Calculations on Hacac adsorbed on Si-terminated PtSi(011) (axes b < a < c) (Hacac: acetylacetone (enol)) with r²SCAN+rVV10//rev-vdW-DF2 (remark: the same calculation in rev-vdW-DF2 missed its lab check on binding energies) yield a harmonic free energy of adsorption at 10 Pa (200 °C) of -0.94 eV, a harmonic free energy of adsorption at 10 Pa (300 °C) of -0.65 eV and a harmonic free energy of adsorption at 10 Pa (400 °C) of -0.36 eV. With B2GP-PLYP-D3(BJ)//ωB97X-D3(BJ), we obtain for the gas-phase dissociative ionization e⁻ + SbCl2(SMe) → SbCl2 + SMe⁺ + 2 e⁻ (remark: not checked against measurements) a thermochemical threshold energy at 0 K of 11.66 eV.